Computed values

Within LAK on r²SCAN geometries, a Zn atom (bonded to 4 O at 1.92 to 2.03 Å) in amorphous InGaZnO_x (In/Ga/Zn molar ratio 1/3/2) (pristine, quenched model 6) (remark: such values missed their lab check; a learned potential made the glass) is found to have a quadrupole coupling C_Q of ⁶⁷Zn of 14.3 MHz.
the Hf-O bond-breaking reaction in wet etching of Hf silicate by aqueous HCl (cluster model Hf(OSiH$_{3}$)$_{2}$(OH)-OSiH$_{3}$) (1 M pre-complexed etchant, +3 explicit H2O, new metal-ligand bond forms first) was studied in ωB97M-V/SMD//B3LYP-D4 (remark: this method missed its lab check; includes the metal's uptake of water; the metal may hold too few waters; forms with a further bridge, which can be much lower, were left out), where its Gibbs energy of the reactant complex relative to the separated reactants (25 °C) equals -85.7 kJ/mol, its Gibbs energy of the first transition state relative to the separated reactants (Hf-Cl forms, 25 °C) equals -43.6 kJ/mol, its Gibbs energy of the first intermediate relative to the separated reactants (with the bond whole and a new group other than water on the metal, 25 °C) equals -85.0 kJ/mol, its Gibbs energy of the second transition state relative to the separated reactants (2 H transfers, 25 °C) equals -42.6 kJ/mol, its Gibbs energy of the second intermediate relative to the separated reactants (with the bond whole and a new group other than water on the metal, 25 °C) equals -48.8 kJ/mol and its Gibbs energy of the third transition state relative to the separated reactants (Hf-O breaks, 25 °C) equals -23.3 kJ/mol.
Within HSE06 ΔSCF on r²SCAN+rVV10 geometries, a Ga atom (bonded to 3 C, and to As of the surface) of intact adsorbed GaEt3 on bare GaAs(110) surface (coverage 0.74 × 10¹⁴ cm⁻²) (remark: its lab check passed, but had no case like this; at best metastable, as a reacted form is lower) is found to have a core-level Ga 2p3/2 binding-energy shift (relative to the substrate's own line) of -1.02 eV.
the hydrolytic cleavage in water of the silicon–fluorine bond on a halogen-etched silicon surface modeled as a Si(SiH$_{3}$)$_{3}$–F cluster (1 additional explicit water molecule(s), neat water, direct mechanism without adduct) was studied in ωB97M-V/C-PCM//B3LYP-D4 (remark: this method missed its lab check), where its Gibbs energy barrier at 25 °C (largest rise from the reactants or any minimum reached first) equals 104.0 kJ/mol and its log10 of the Eyring rate per bond in s⁻¹ (25 °C, in pure water) equals -5.4.
subsurface interstitial F under the Si-terminated NiSi2(111) surface (the most weakly bound atom of an adsorbed layer of 5.9 F atoms/nm² (3 per cell), with the others left on the surface, most stable site 2.58 to 5.16 Å deep) was studied in RPBE on rescaled rev-vdW-DF2 geometries (remark: the same calculation in rev-vdW-DF2 missed its lab check on pure metals), where its energy relative to F on the surface equals 3.65 eV.
A surface Hf atom (bonded to 4 F and 4 O; 2.3 Å below the adsorbate-free surface's top heavy atom) beside intact adsorbed H2O2 on fluorinated ($\bar{1}$11) surface of monoclinic HfO$_{2}$ with 18.3 F atoms per nm² (coverage 0.76 × 10¹⁴ cm⁻²) was studied in r²SCAN ΔSCF on r²SCAN+rVV10 geometries (remark: its lab check passed, but had no case like this; the surface is metastable, as it has a lower form; a bond of the surface opens; less sure for a transition metal in a compound), where its core-level Hf 4f7/2 binding-energy shift (relative to the substrate's own line) equals 1.10 eV, its initial-state part of the Hf 4f7/2 shift (relative to the substrate's own line) equals 0.80 eV and its final-state (screening) part of the Hf 4f7/2 shift (relative to the substrate's own line) equals 0.30 eV.
The reaction Ga-O + CH3OH → Ga-OCH3 + H-O of one molecule with one Ga-O bond in a-InGaZnO$_{4}$ (representative Ga–O bond of 1.86 Å, attacked Ga 5-coordinated by O, leaving O bonded to 2 Ga, 1 In and 1 Zn at 91°, 100° and 158° to the bond) was studied in PBE0-D3(BJ) on r²SCAN+rVV10 geometries (remark: barely checked against measurements; a learned potential made the glass; other bonds change too; probably about 0.2 eV too low, to judge by coupled cluster on molecules; the search is unsure in glasses with a metal; the attacked bond doesn't fully break), where its activation barrier (from the molecule's lowest state beside the bond) equals 0.68 eV.
The band of the Si-O stretch of OH bonded to Si (mixed with the bend of OH bonded to Si; motion of the slab's own bonds; the higher in wavenumber of 2 such; one mode per cell) at the reacting site before the step O-H* + O-SiH3* → (O)2SiH2* + H2 (earlier: SiH3(NiPr2) binds at O-H and loses NiPr2 as HNiPr2) on a-SiO$_{2}$ (4.1 OH/nm²) (computational cell 1.5 nm² in area) was studied in GGA-PBEsol (remark: not checked against measurements; one small patch, and a learned potential made the glass), where its infrared intensity (per cell, field normal to the surface) equals 3.4 km/mol.
Within DFT-LDA, zinc blende ZnO co-doped with 4.17% Na and 4.17% Ga on the cation sites (0 GPa, Zn$_{44}$Na$_{2}$Ga$_{2}$O$_{48}$ quasirandom supercell, single configuration) (remark: not checked against measurements) is found to have a lattice constant a of 4.505 Å.
Within rev-vdW-DF2, H$_{2}$O adsorbed on Cl-precovered Ru(0001) with 6.9 Cl atoms per nm² (slab area 1.02 × 10⁻¹⁴ cm² per cell) is found to have a shortest bond from adsorbate O to surface Ru of 2.15 Å and a O-H bond length within the adsorbate of 1.00 Å.
thermal ALD of TaN on N-terminated ε-TaN(10-11) from Ta(CH3)3Cl2, then (CH3)2NNH2 (doses: 10 Pa for 2 s then 100 Pa for 10 s, with 5 s purges) was studied in a mean-field microkinetic model on optB88-vdW//rev-vdW-DF2 (worse than guessing on published processes) (remark: this model missed its lab check; the model lacks some of a nitride's states, so a lack of growth may be false; growth from the precursor alone may be false; the model has no sink for the precursor's carbon, so any that stays limits growth; no growth of TaN, with solid C favoured; that may be false, as this functional puts deposition too far uphill), where its net N growth per cycle (400 °C) equals 0.013 atoms/nm² and its net Ta growth per cycle (400 °C) equals 0.012 atoms/nm².
A Cl atom (in Cl3In; bonded to In; one of 2 alike) of reacted InCl3 (inserted into a surface Ge-Si bond) on Si$_{0.5}$Ge$_{0.5}$(100)-(2×1) with the dangling bond of every dimer atom saturated by one H (coverage 0.82 × 10¹⁴ cm⁻²) was studied in PBEsol ΔSCF on r²SCAN+rVV10 geometries (remark: its lab check passed, but had no case like this; one random arrangement of the alloy; other products may be lower), where its core-level Cl 2p3/2 binding energy (from the vacuum level of the adsorbate-free surface, calibrated to one measured line) equals 202.71 eV.
An O atom (neighbours Ga at 1.81 Å (which has 4 O), Ga at 1.90 Å (5 O), In at 2.08 Å (5 O)) in amorphous indium-gallium oxide (1:2 In:Ga) (quenched structure 8, no defects, broadening of 1 eV, energy axis shifted so the ZnO peak matches experiment) was studied in r²SCAN with half a core hole (remark: such values missed their lab check; a learned potential made the glass), where its onset of the O K-edge absorption (where the cross-section reaches 0.25 Mb) equals 532.33 eV, its centroid of the O K-edge absorption (over 528 to 548 eV) equals 539.35 eV, its peak energy of the O K-edge absorption (1st of 3 peaks) equals 534.9 eV, its peak energy of the O K-edge absorption (2nd of 3 peaks) equals 536.6 eV and its peak energy of the O K-edge absorption (3rd of 3 peaks) equals 541.3 eV.
F⁻-induced Sn–N scission under aqueous conditions in the SnF$_{3}$-NHSn(OH)$_{3}$ cluster model of an oxidized tin nitride surface (3 extra explicit H2O, [etchant] = 1 M, incoming ligand coordinates to the metal first) was studied in LC-ωPBE-D3(BJ)/SMD//B3LYP-D4 (remark: this method missed its lab check; the change with temperature is unreliable; a lower path may exist; the metal has fewer neighbors than in many solids, so may react far more easily than its film; the metal may hold too few waters; ωB97M-V's barriers on metals are below measured ones; forms with a further bridge, which can be much lower, were left out), where its log10 of the Eyring rate per bond in s⁻¹ (80 °C, 1 mol/L of etchant) equals -4.0.
The Ta-O pair (Ta on Al's site and interstitial O) in Al [Fm-3m] (108-site supercell, 3.49 Å apart, sharing 2 host neighbours, O beside 4 Al) was studied in RPBE on rescaled r²SCAN geometries (remark: not checked against measurements; the interaction reaches far, so further shells and periodic images may matter; may not be converged with the k-mesh), where its binding energy (positive if they attract) equals -0.038 eV.
An ordered monolayer of the alkyne C8H6 (R-C≡CH → RCC* + ½ H2, R = phenyl) on bare NiAl(110) surface was studied in rev-vdW-DF2 (remark: this kind of calculation missed its lab check), where its packing density with the lowest energy per molecule (out of 3.46 and 4.33) equals 3.46 molecules/nm².
A W-for-Ga substitution in ordered Ga$_{0.75}$Al$_{0.25}$P [P$\bar{4}$3m] (chemically ordered alloy) was studied in G₀W₀@r²SCAN + r²SCAN relaxation energies (remark: spin-orbit coupling matters here, and is left out; less sure for a partly filled d or f shell; not converged with the cell's size; not checked against measurements), where its transition level above valence band (0/-1) equals 1.98 eV.
An Al atom (bonded to 2 C and Cl, and to N of the surface) of intact adsorbed AlMe2Cl on β-Si$_{3}$N$_{4}$ (10$\bar{1}$0) facet functionalized with NH$_{2}$ at 4.5/nm² and NH at 4.5/nm² (coverage 0.76 × 10¹⁴ cm⁻²) was studied in HSE06 ΔSCF on r²SCAN+rVV10 geometries (remark: not checked against measurements), where its core-level Al 2p3/2 binding-energy shift (relative to Al bonded to 2 C and Cl in gaseous AlMe2Cl) equals -2.87 eV.
V_O + S near the interface of a-SiO$_{2}$ on a-InGaZnO$_{4}$ (distance from interface 1 into the amorphous SiO$_{2}$: 5.6 Å) was studied in TASK (remark: one site in one model; one charge is only metastable; includes a wider rearrangement of the stack; the same calculation in HSE06 missed its lab check), where its transition level above valence band of amorphous InGaZnO4 (+2/+1) equals -0.03 eV.
Within optB88-vdW//rev-vdW-DF2, the elementary step MoF$_{6}$(ads) + H(ads) → MoF$_{5}$(ads) + HF(ads) on Si-terminated Mo$_{3}$Si(110) at a precoverage of 14.8 H nm⁻² (slab area 1.35 × 10⁻¹⁴ cm² per cell) (remark: the same calculation in rev-vdW-DF2 missed its lab check on clean surfaces' barriers; the layer rearranges into a higher form than its reference, and a lower one may exist) is found to have an activation barrier from the separately adsorbed reactants of 2.02 eV and an energy of the transition state less that on the clean surface, both relative to the gas of 0.42 eV.
Within HSE06 + one-dimensional multiphonon theory, a Pd-for-Zr substitution in monoclinic ZrO$_{2}$ [P2$_{1}$/c] (total magnetic moment 2 μB for q = +2 and 1 μB for q = +1, metastable configuration at q = +2) (remark: the same atoms are lower as another defect; the host also self-traps holes; such values missed their lab check badly, and real capture can be far faster) is found to have a direct multiphonon capture cross-section at 300 K (hole capture at charge +1) of 3.3e-18 cm², a direct multiphonon capture cross-section at 150 K (hole capture at charge +1) of 9.1e-20 cm², a direct multiphonon capture cross-section at 450 K (hole capture at charge +1) of 2e-17 cm², a direct multiphonon capture coefficient at 300 K (hole capture at charge +1) of 2.1e-11 cm³/s and an activation energy of the capture cross-section near 300 K (hole capture at charge +1) of 0.13 eV.
Within HISS, Cu on Sn's site in rutile SnO2 [P42/mnm] (net spin 3 μB at charge 0 and 2 μB at charge -1) (remark: the spin is unsure; such barriers missed their lab check, and real ones can be far lower) is found to have a Marcus capture barrier (electron capture at charge 0) of 0.38 eV and a Marcus capture barrier (hole capture at charge -1) of 0.01 eV.
an H interstitial in amorphous In-Ga-Sn-Zn-O with atomic ratio In:Ga:Sn:Zn = 2:1:1:2 (145-atom model no. 3, E$_{F}$ = E$_{CBM}$, chemical potential from ½H$_{2}$) was studied in HISS (remark: a learned potential made the glass; the activation energy is too high, to judge by measurements on In-Ga-Zn oxides), where its lowest formation energy plus long-range migration barrier (charge +1) equals 0.57 eV.
the F-43m CdTe host with aluminum incorporated at 1.56% of the cadmium lattice positions (2.3×10²⁰ cm⁻³) (periodically arranged neutral impurities, cell dimensions from r2SCAN+rVV10 for the undoped crystal, no spin-orbit interaction) was studied in LAK on r²SCAN geometries (remark: the same calculation in HSE06 missed its lab check), where its theoretical change in the band gap (undoped host with as many electrons in jellium) equals -0.002 eV, its rise of the absorption edge (undoped host with as many electrons in jellium) equals 0.818 eV, its optical effective mass (undoped host with as many electrons in jellium) equals 0.276 m_e and its unscreened plasma energy (undoped host with as many electrons in jellium) equals 1.06 eV.